Crystal & Symmetry & Case & Theory & Cell length c [Å] & D_calc [g/cm^3] & Average nearest-neighbour interatomic distance [Å] & Smallest first-neighbour distance of bismuth [Å] & Maximum first-shell bond length around bismuth [Å] & ⟨ε_⊥⟩ [%] \\
\hline
AuBiAsBr & R3m, rhombohedral & uniaxial strain ε = -1.6% along [1-100] & PBE+D3(BJ) & 20.01 & 8.635 & 2.803 & 2.925 & 3.309 & 0.705 \\